Calculated properties

We ran TM on Bi1 S2 Tl1 in R3m and found that its mean electron effective mass is 0.18 m_e. We ran DFT (r2SCAN) on Ga1 In1 N5 Sc3 in Imm2 (-1.5% biaxial strain parallel to (001)) and found that its mean electron effective mass is 0.36 m_e. We ran DFT (r2SCAN) on Be1 Ca1 H1 Sb1 in P3m1 and found that its mean electron effective mass is 0.47 m_e. We ran r2SCAN+rVV10 on ScB2N3 in P63/m (on the lattice of AlB2N3) and found that its mean electron effective mass is 0.71 m_e. We ran DFT-PBEsol on Cl1 Li1 O4 in P42/nmc and found that its mean electron effective mass is 0.72 m_e. When Bi2 O2 Se3 Sr2 in C2/m (+1.5% biaxial strain parallel to (001)) is calculated with DFT-PBEsol (remark: doubtful), the mean electron effective mass is 0.31 m_e. When Bi3 K1 Mg4 in R-3m is calculated with hybrid DFT (HSE06), the mean electron effective mass is 0.07 m_e. When LiScHf2O6 in R3 (on the lattice of LiScPb2O6) is calculated with N12-SX, the mean electron effective mass is 1.72 m_e. We ran GLLB-SC on chalcopyrite AgAlS2 (applied [110]–[001] shear of +3%) and found that its mean electron effective mass is 0.25 m_e. We ran r2SCAN+rVV10 on C6H11F6N2P in P21/c and found that its mean electron effective mass is 3.50 m_e. When CaIrO3-type Al2O3 is calculated with LMBJ, the mean electron effective mass is 0.40 m_e. We ran LMBJ on cubic KTaO3 and found that its mean electron effective mass is 0.54 m_e. Measurements on it find an electron mass of 0.8 m_e (perovskite, density-of-states, Seebeck coefficient). When As3 B4 Ga1 P1 Sb1 in P1 (P = 12 GPa) is calculated with BLYP+D3(BJ) (remark: doubtful), the mean electron effective mass is 0.31 m_e. We ran DFT (LDA) on Se2 Si1 in P-3m1 (+2.25% biaxial strain in (0001), no Poisson relaxation) and found that its mean electron effective mass is 0.29 m_e. When Co1 O1 P1 in P213 is calculated with hybrid DFT (HSE06), the mean electron effective mass is 2.02 m_e. We ran DFT-PBEsol on RbCNS in Pbcm (on the lattice of KCNS) (remark: doubtful) and found that its mean electron effective mass is 1.14 m_e. When orthorhombic KAlO2 is calculated with DFT (LDA), the mean electron effective mass is 0.44 m_e. We ran rSCAN on Br1 Cl1 In2 O8 Sb4 in I4/mmm and found that its mean electron effective mass is 0.27 m_e. When cubic pyrochlore Ca2Ta2O7 (uniaxial ε_[111] = +1.6%, ε⊥ = 0) is calculated with DFT-PBEsol, the mean electron effective mass is 0.70 m_e. We ran DFT-PBEsol on corundum-type Mg4Ta2O9 in P-3c1 (+1.5% biaxial strain in the (0001) plane) and found that its mean electron effective mass is 0.93 m_e. When PbZrN2 in R-3m is calculated with HISS, the mean electron effective mass is 2.11 m_e. When NaLiNb2Se4 in P-3m1 is calculated with DFT-PBEsol, the mean electron effective mass is 0.52 m_e. We ran DFT-PBEsol on Be2 Hg1 S4 Zn1 in Cm and found that its mean electron effective mass is 0.21 m_e. When In2 O3 in C2/m (P = 10 GPa) is calculated with DFT-PBEsol, the mean electron effective mass is 0.15 m_e. In the lab, In2 O3 (cubic, Ia-3) at ambient pressure shows an electron mass of 0.3 m_e.